{"formula": "InB3N3As", "sg": "Pmm2", "case": "at 0.5 GPa", "xc": "PBE+D3(BJ)", "mean atomic volume [A^3/atom]": 17.9}
{"formula": "CoZnS2", "sg": "Cm", "xc": "GGA-PBEsol", "average distance from the S site to its 4 nearest neighbors [Å]": 2.251}
{"formula": "willemite-II silicon nitride", "sg": "I-43d", "xc": "GGA-PBE", "remark": "doubtful: it includes the strain energy of another functional's geometry", "total energy with respect to the Fd-3m structure [meV/atom]": -38.33}
{"formula": "In3GaP2As2", "sg": "Pmm2", "xc": "GGA-PBEsol", "unit-cell edge length a [Å]": 4.139, "lattice constant b [Å]": 4.153, "cell parameter along the c axis [Å]": 11.80, "theoretical density [g/cc]": 5.125, "average nearest-neighbour interatomic distance [Å]": 2.515}